DFT results

Sc10Pt9 (space group I4/m)
functional: r2SCAN
E_f: -1.26 eV atom⁻¹

(01-15)-oriented CoNi surface (space group R-3m, No. 166)
functional: r2SCAN
electron work function: 4.92 eV

Mg8RhTi31N40 (space group P4/m, No. 83)
functional: r2SCAN
rigidity modulus: 196 GPa
modulus of elasticity: 473 GPa

K4PtIn2 (space group P-3m1)
functional: r2SCAN+rVV10
volume per atom: 48.6 Å^3/atom